Calculated properties

| compound | symmetry | theory | density [g/cm³] | energy above competing phases [meV/atom] | cohesive energy [eV/atom] | experimental value |
|---|---|---|---|---|---|---|
| cubic thallium(III) fluoride | Pm3̄m, cubic | DFT (r2SCAN) | 5.43 | 72 | 3.11 | TlF3 (Pnma): density 8.65 g/cm³ (298 K) |